Al/Ni-terminated NiAl(110): Al(Me-amd)(C$_2$H$_5$)$_2$* -> Al(C$_2$H$_5$)$_2$* + Me-amd*, Me-amd: N,N'-dimethylacetamidinate
functional: harmonic transition-state theory on RPBE//rev-vdW-DF2
remark: the reactant is unbound in this method, so this means little
log10 of the forward rate constant in s⁻¹ (200 °C): 10.0
log10 of the forward rate constant in s⁻¹ (300 °C): 10.6
log10 of the forward rate constant in s⁻¹ (400 °C): 11.0

gas-phase reaction Ti(tBu)4 → Ti(tBu)3 + tBu
functional: a collision-limit estimate on PBE0-D3(BJ)
remark: not checked against measurements
log10 of an upper bound on the high-pressure rate constant in s⁻¹ (200 °C): 1.7
log10 of an upper bound on the high-pressure rate constant in s⁻¹ (300 °C): 5.1
log10 of an upper bound on the high-pressure rate constant in s⁻¹ (400 °C): 7.5

(111) surface of TiN with a full oxygen overlayer where the next nitrogen layer would lie and hydrogen on every third oxygen atom, Cl atom (bonded to Al; accepting an H bond from O; one of 3 alike) of intact adsorbed AlCl3, coverage = 1.08/nm2
functional: r2SCAN ΔSCF on r2SCAN+rVV10 geometries
remark: its lab check passed, but had no case like this; an idealized termination
core-level Cl 2p3/2 binding energy (from the Fermi level, calibrated to one measured line): 199.62 eV

amorphous oxide of Ga and Zn in the atomic ratio 2:1, Ga atom (bonded to 4 O; 2.26 Å from the defect) at an O vacancy (charge 0; the missing O was bonded to 3 Ga; nearest metals Ga at 1.4 Å, Ga at 1.6 Å, Ga at 2.3 Å, Ga at 3.4 Å and Zn at 3.4 Å)
functional: LAK on r2SCAN geometries
remark: such values missed their lab check; a learned potential made the glass
quadrupole coupling C_Q of ⁷¹Ga: 30.4 MHz

4H-SiC, interstitial carbon, total magnetization (μB): 1 for q = +1, 2 for q = 0
functional: HSE
remark: the spin is unsure; such barriers missed their lab check, and real ones can be far lower
classical capture barrier from the configuration-coordinate curves (electron capture at charge +1): 0.70 eV
Marcus capture barrier (electron capture at charge +1): 0.64 eV
Marcus capture barrier (hole capture at charge 0): 0.62 eV

SiH2F2 adsorbed on Si-terminated tetragonal MoSi2(112)
functional: detailed balance with unit sticking on rev-vdW-DF2
remark: this method missed its lab check on binding energies
log10 of the desorption rate constant in s⁻¹ (200 °C): 12.9
log10 of the desorption rate constant in s⁻¹ (300 °C): 13.2
log10 of the desorption rate constant in s⁻¹ (400 °C): 13.3

F⁻-induced Si–O bond scission of Si(OH)$_3$-OH in water, 1 M etchant, 3 more waters treated explicitly, associative channel
functional: ωB97M-V/C-PCM//B3LYP-D4
remark: this method missed its lab check
Gibbs energy barrier at 25 °C (largest rise from the reactants or any minimum reached first): 66.3 kJ/mol
log10 of the Eyring rate per bond in s⁻¹ (25 °C, 1 mol/L of etchant): 1.2

GaAs (F-43m) at a substitutional Zn doping level of 3.4×10²⁰ cm⁻³ (Ga-site dopant fraction x = 1.56%), ordered neutral dopants, r2SCAN lattice parameters of the pristine host, site symmetry -43m
functional: r²SCAN
remark: not checked against measurements
mean nearest-neighbor distance of Zn: 2.434 Å
displacement of Zn from the lattice site: 0.00 Å
mean nearest-neighbor distance of the replaced atom in the undoped host: 2.454 Å

amorphous multicomponent oxide with In, Ga and Zn cations in a mole ratio of 1:4:1, O atom (bonded to 2 In and 2 Ga; 2.46 Å from the defect) at an O vacancy holding two H (charge +2; as one H on metal and a hydroxyl; the missing O was bonded to 1 In and 2 Ga; nearest metals Ga at 1.6 Å, Ga at 2.0 Å, In at 2.6 Å, Ga at 3.2 Å and Ga at 3.3 Å)
functional: LAK on r2SCAN geometries
remark: such values missed their lab check; a learned potential made the glass; the sign means little, as η is near 1
quadrupole coupling C_Q of ¹⁷O: 1.44 MHz

decomposition SiHF$_3$* → SiHF$_2$* + F* over Ni-terminated δ-Ni$_2$Si(100), indexed with b < a < c
functional: harmonic transition-state theory on rev-vdW-DF2
remark: this method missed its lab check on barriers; it probably has a faster way to split
log10 of the forward rate constant in s⁻¹ (200 °C): 4.8
log10 of the forward rate constant in s⁻¹ (300 °C): 6.2
log10 of the forward rate constant in s⁻¹ (400 °C): 7.2
log10 of the backward rate constant in s⁻¹ (300 °C, per site at unit coverages): 7.7
log10 of the reaction probability per collision from the gas (300 °C): -1.2

diamond-cubic Ge [Fd-3m], Pd on Ge's site
functional: DD-RSH-CAM
remark: a further charge may be stable; this method missed its lab check
highest stable charge: 0.00 e

Al/Rh-terminated RhAl(110) with adsorbed AlI
functional: detailed balance with unit sticking on r2SCAN+rVV10//rev-vdW-DF2
remark: the same calculation in rev-vdW-DF2 missed its lab check on binding energies
log10 of the desorption rate constant in s⁻¹ (200 °C): -21.5
log10 of the desorption rate constant in s⁻¹ (300 °C): -14.9
log10 of the desorption rate constant in s⁻¹ (400 °C): -10.3

first intermediate in the aqueous cleavage of the In-O bond of In(OH)2(H2O)-OZn(OH)(H2O)2 (a cluster model of an oxide of In, Ga, Zn or Sn, such as IGZO or ITO) by oxalic acid, 3 further explicit waters, etchant at 1 mol/L, a path on which the metal first binds the new group; at this point: with the bond whole and a new group other than water on the metal
functional: B3LYP-D4/C-PCM
In-O distance (bond to the leaving group): 2.154 Å

amorphous oxide of In and Zn in the atomic ratio 2:1, In atom (neighbours O at 2.10, 2.14, 2.18, 2.30 and 2.50 Å; H at 1.83 Å; nearest metal In at 3.17 Å; 1.83 Å from the defect) at an O vacancy holding two H (charge +2; as one H on metal and a hydroxyl; the missing O was bonded to 4 In; nearest metals In at 2.1 Å, In at 2.2 Å, In at 2.7 Å, In at 3.1 Å and In at 3.5 Å)
functional: HSE06 on r2SCAN geometries
remark: such values missed their lab check, which had only other elements; a learned potential made the glass
quadrupole coupling C_Q of ¹¹⁵In: 373 MHz
field-gradient asymmetry η: 0.21

cyclo[C(CH$_2$CH$_3$)CH$_2$CH$_2$CH$_2$CH]* → cyclo[C(CH$_2$CH$_3$)CH$_2$CH$_2$CHCH]* + H* on Ru(0001)
functional: harmonic transition-state theory on r2SCAN+rVV10//rev-vdW-DF2
remark: the same calculation in rev-vdW-DF2 missed its lab check on barriers
log10 of the forward rate constant in s⁻¹ (200 °C): 11.7
log10 of the forward rate constant in s⁻¹ (300 °C): 11.9
log10 of the forward rate constant in s⁻¹ (400 °C): 12.1
log10 of the backward rate constant in s⁻¹ (300 °C, per site at unit coverages): 6.4
log10 of the reaction probability per collision from the gas (300 °C): 0.0

amorphous multicomponent oxide with In, Ga and Zn cations in a mole ratio of 2:1:1, O atom (bonded to 1 In, 1 Ga and 2 Zn; to 1 In and 2 Zn without the defect; 3.73 Å from the defect) at interstitial H (charge -1; as H on metal; nearest metals In at 1.8 Å, Zn at 1.9 Å, Zn at 1.9 Å, Zn at 2.3 Å and Ga at 3.2 Å)
functional: HSE06 on r2SCAN geometries
remark: such values missed their lab check; a learned potential made the glass; usually not the lowest form at this charge
quadrupole coupling C_Q of ¹⁷O: 3.16 MHz

clean cobalt (0001) surface, reaction Mo(NMe2)4 → C8H23MoN4* + H* (by C-H scission; Mo(NMe2)4 = tetrakis(dimethylamido)molybdenum), cell footprint 0.84 nm²
functional: r2SCAN+rVV10
remark: crowded by its periodic images
Bader charge of the reacting C atom at the transition state: 0.33 e
Bader charge of the reacting H atom at the transition state: -0.16 e

beta-Si$_3$N$_4$ [P6$_3$/m], nitrogen-site vacancy next to magnesium on the silicon site, 3-fold Si-coordinated N site, mean distance 1.74 Å, total magnetic moment 1 μB for q = -2 and 0 μB for q = -3
functional: DD-r2SCAN
remark: the pair isn't bound at some charges
transition level above valence band (-2/-3): 5.57 eV
transition level below conduction band (-2/-3): 1.38 eV

one H2 molecule on free-standing monolayer h-BN with a single B vacancy, in its physisorption well
functional: r2SCAN+rVV10
remark: the molecule can also react with the sheet
distance of its centre of mass from the sheet's mid-plane: 2.77 Å
lateral distance of its centre of mass from the defect's centre: 0.71 Å
acute angle between the molecule's axis and the sheet's normal: 33 degrees
Bader charge of the molecule: 0.00 e
shortest distance from the molecule's H to the sheet's N: 2.97 Å
shortest distance from the molecule's H to the sheet's B: 3.25 Å

(101) surface of α-cristobalite SiO$_2$ with a single-silanol density of 4.9 nm⁻², C atom (in C2H6Al; bonded to 3 H and Al; one of 2 alike) of the adsorbed product of the step O-SiMe3* + Al2Me6 → O-Al2Me5* + SiMe4 (earlier: SiMe3(NMe2) binds at O-H and loses NMe2 as HNMe2), coverage = 0.61/nm2
functional: r2SCAN+rVV10
remark: the product may have lower forms
shortest bond length C-H: 1.09 Å
longest bond length C-H: 1.10 Å
bond length C-Al: 1.95 Å
height above the adsorbate-free surface's top heavy atom: 2.6 Å

amorphous multicomponent oxide with In, Ga and Zn cations in a mole ratio of 4:1:1, O atom (neighbours Ga at 1.87 Å (which has 5 O), In at 2.10 Å (6 O), In at 2.10 Å (5 O); 2.39 Å from the defect) at an O vacancy (charge +2; the missing O was bonded to 3 In and 1 Zn; nearest metals In at 2.4 Å, In at 2.4 Å, In at 2.5 Å, Zn at 2.5 Å and Zn at 3.2 Å), broadened by 1 eV, energy scale aligned to the experimental peak of ZnO
functional: r2SCAN with half a core hole
remark: not checked against measurements; a learned potential made the glass
peak cross-section of the O K-edge absorption (1st of 4 peaks): 1.21 Mb
peak cross-section of the O K-edge absorption (2nd of 4 peaks): 0.98 Mb
peak cross-section of the O K-edge absorption (3rd of 4 peaks): 0.78 Mb
peak cross-section of the O K-edge absorption (4th of 4 peaks): 0.51 Mb

a free-standing (-111) film of 8 cation layers cut from monoclinic (P21/c) HfO2, with 4 H2O taken up on each face per 44 Å² cell
functional: r2SCAN+rVV10
remark: not checked against measurements
spacing between cation layers 1 and 2 (counted from the surface, mean of both faces): 3.128 Å
spacing between cation layers 2 and 3 (counted from the surface, mean of both faces): 3.137 Å
spacing between cation layers 3 and 4 (counted from the surface, mean of both faces): 3.137 Å
spacing between cation layers 4 and 5 (counted from the surface, mean of both faces): 3.136 Å

a shorted capacitor of polar (Pca21) HfO2 (001) between TaN(001) electrodes, 8 cation planes thick, rock-salt TaN strained to fit the film, abrupt single-domain model, polarization counted from cubic fluorite
functional: LDA on r2SCAN+rVV10 geometries
remark: the same calculation in r2SCAN+rVV10 missed its lab check; the electrode is strained by up to 6.4%; an electrode reconstructed; includes any change in the interface's bonding
change in the electron barrier on polarization switching (pointing away from the electrode minus toward it): 0.68 eV

amorphous AlN, reaction Al-N + H2O → Al-OH + H-N of one molecule with one Al-N bond, at one 2.04 Å bond picked for a low transition state, with the attacked Al bonded to 4 N, and the leaving N to 4 Al at angles of 87°, 114° and 116° to the bond
functional: transition-state theory on r2SCAN+rVV10
remark: not checked against measurements; a learned potential made the glass; no tunnelling or back reaction
log10 of the prefactor in s⁻¹ (including the zero-point term, 25 °C): 13.2
log10 of the prefactor in s⁻¹ (including the zero-point term, 400 °C): 13.2
log10 of the prefactor in s⁻¹ (including the zero-point term, 900 °C): 13.2

hydroxylated α-Al$_2$O$_3$(0001) with 15.3 bridging OH/nm², reaction O-H* + O-InMe2* → (O)2InMe* + CH4 (later ligand exchange; following O-H* + InMe3 → O-InMe2* + CH4; the grafted In is bonded to one O and one OH of the surface), cell cross-section 1.37 nm² parallel to the surface
functional: transition-state theory on rev-vdW-DF2//r2SCAN+rVV10
remark: r2SCAN+rVV10 missed its lab check on barriers
log10 of the rate constant of crossing the barrier in s⁻¹ (100 °C): 1.5
log10 of the rate constant of crossing the barrier in s⁻¹ (200 °C): 3.9
log10 of the rate constant of crossing the barrier in s⁻¹ (300 °C): 5.5
log10 of the rate constant of crossing the barrier in s⁻¹ (400 °C): 6.6

sublimation 1/2 Ga2(C7H8NO)2(Me)4(s) → GaC9H14NO(g) (C7H8NO has SMILES CC([O-])c1ccccn1), molecular crystal, sp. gr. P2/c, Z(primitive) = 2
functional: rev-vdW-DF2
remark: this method missed its lab check on differences between like compounds; this functional's sublimation energies depend on the pseudopotentials
static sublimation energy (no vibrations): 117.0 kJ/mol
sublimation enthalpy at 298 K (estimated as the static energy minus 2RT): 112.1 kJ/mol

indium-doped wurtzite AlN (33.3% of cation sites), (0001) film, in-plane biaxial strain +3%, a single quasi-random Al$_{32}$In$_{16}$N$_{48}$ configuration, best (lowest) unconstrained path found for reversing P in 48 f.u.
functional: GGA-PBEsol
remark: not checked against measurements
switching barrier: 78.7 meV per formula unit

third transition state in the aqueous cleavage of the Si-Si bond of Si(SiH3)(PH2)(OH)-SiH3 (a cluster model of silicon with phosphorus) by OH⁻, 3 further explicit waters, etchant at 1 mol/L, associative path; at this point: H transfer
functional: B3LYP-D4/C-PCM
Si-Si distance (bond to the leaving group): 4.067 Å
magnitude of the imaginary frequency: 1035 cm-1

wurtzite SrO, sp. gr. P63/mmc, zero applied stress
functional: r2SCAN+rVV10
remark: not checked against measurements; the wurtzite cell's phonons weren't tested
mean bond length of Sr: 2.494 Å
effective coordination number of Sr: 4.9

zinc-blende SiC (3C, F-43m) containing 7.6×10²⁰ Bi atoms/cm³ in place of 1.56% of the Si atoms, neutral dopants in a periodic supercell, undoped r2SCAN lattice parameters, without SOC
functional: r²SCAN
remark: not checked against measurements
band velocity relative to the undoped band's (corrected for the array's band folding, at the Fermi surface): 0.99
spectral weight kept by the unfolded band (at the Fermi surface): 99 %
share of the band on Bi (at the Fermi surface): 2.8 %
share of the band on the replaced atom before doping (at the Fermi surface): 1.1 %

F_O in amorphous In-Ga-Zn-O (In:Ga:Zn = 1:2:1), O site originally coordinated by Ga (1.86 Å) and two In (2.06, 2.16 Å), E$_F$ at the CBM, referenced to ½F$_2$ and ½O$_2$
functional: DD-PBE0
remark: a learned potential made the glass; not checked against measurements; one site in one model; may include the glass's own relaxation
formation energy (charge +1): -0.09 eV

a free-standing (011) film of 8 cation layers cut from monoclinic (P21/c) ZrO2, with 1 HF taken up on each face per 38 Å² cell
functional: r2SCAN+rVV10
remark: not checked against measurements
surface energy (mean of both faces, relative to the crystal and free HF at 0 K): 0.60 J/m2
energy relative to the bulk monoclinic (P21/c) phase and free HF at 0 K: 178.4 meV per cation
energy change from the bare film (per HF taken up, negative if favorable): -2.838 eV